With DFT-r2SCAN, we obtain for monoclinic La$_2$YHfN$_4$ (space group P2/m) an electrons per atom (filled shells, La 5d) of 1.5, a band centre from the Fermi level (filled shells, La 5d) of -2.95 eV, an electrons per atom (filled shells, La 4f) of 0.2, a band centre from the Fermi level (filled shells, La 4f) of -2.54 eV, an electrons per atom (filled shells, Y 4d) of 1.4 and a band centre from the Fermi level (filled shells, Y 4d) of -3.06 eV.
Calculations on orthorhombic Y$_2$BeO$_4$ (space group Pnma) with DFT-HSE06 yield a calculated least direct gap of 5.76 eV and a calculated band gap with spin-orbit coupling of 5.76 eV.
Calculations on MnRhSn (space group P63/mmc) with DFT-r2SCAN yield a magnetisation of 0.96 T and a spin polarisation at Fermi level of 4 %.
With DFT-r2SCAN, we obtain for tetragonal Pt$_7$ZnGe$_2$ (space group I4/mmm) a states at the Fermi level per eV per atom of its element (Pt 5d) of 0.47, a states at the Fermi level per eV per atom of its element (Zn 3d) of 0.009, a states at the Fermi level per eV per atom of its element (Ge 4s) of 0.053 and a states at the Fermi level per eV per atom of its element (Ge 4p) of 0.24.